With r²SCAN+rVV10, we obtain for a free-standing (0001) La₂O₃ slab (hexagonal, P-3m1) comprising 6 cation layers (indexed on a 3.9 × 3.9 × 6.1 Å cell, 2×2 cell, bare, doped with 1 Hf for La and 1 N for O per 53 Å² cell, dopants in the second cation layer) (remark: this method missed its lab check) a segregation energy from the film's middle (negative if favorable) of -0.303 eV per Hf.